Simulation summary

Formula & Space group & Theory & Result \\
\hline
monoclinic FeAsO4·H2O & C2/c & r2SCAN+U & atomic volume 10.5 Å³/atom \\
Mg14Zn15Al2Si29P60 & I-4 & LAK & ρ_calc 2.77 g cm⁻³; energy above the convex hull of competing phases 15 meV per atom \\
orthorhombic lanthanum yttrium oxide & Pnma & DD-r2SCANH with spin-orbit coupling & DD-r²SCANH direct–fundamental gap difference Eg,dir − Eg 0.02 eV \\
monoclinic BaSr2Nb6F20 & Cc & DFT (r2SCAN) & ρ_calc 4.33 g cm⁻³; energy above the convex hull of competing phases 31 meV per atom; atomization energy per atom 5.46 eV/atom \\
trigonal Ba2Y8Fe13 & P-3m1 & DFT (r2SCAN) & atomic volume 23.2 Å³/atom \\
monoclinic La2Ta2C3 & C2/m & DFT (r2SCAN) & net spin moment 0.00 Bohr magnetons per atom \\
CsRbS4 & I-42d & hybrid DFT (HSE06) & calculated band gap 2.88 eV \\
ScAl3C3 & R3m & hybrid DFT (HSE06) & calculated band gap 1.29 eV \\